DFT-r2SCAN run on GaAs (F-43m) with Y on 3.12% of the Ga sites (6.9×10²⁰ cm⁻³), periodic array of neutral dopants, at the undoped r2SCAN lattice, no spin-orbit coupling (remark: not checked against measurements) finished: height of the L valley above the bottom of the conduction band in the pure host = 0.409 eV, doping-induced shift of the L valley relative to the conduction band edge = 0.006 eV
LAK on r2SCAN geometries run on AlSb (F-43m) with C on 1.56% of the Sb sites (2.7×10²⁰ cm⁻³), periodic array of neutral dopants, at the undoped r2SCAN+rVV10 lattice, no spin-orbit coupling (remark: not checked against measurements) finished: height of the L valley above the bottom of the conduction band in the pure host = 0.216 eV, doping-induced shift of the L valley relative to the conduction band edge = 0.054 eV, energy of the Γ valley above the CBM (undoped) = 0.706 eV, Γ-valley energy relative to the conduction band edge (doped minus undoped) = 0.053 eV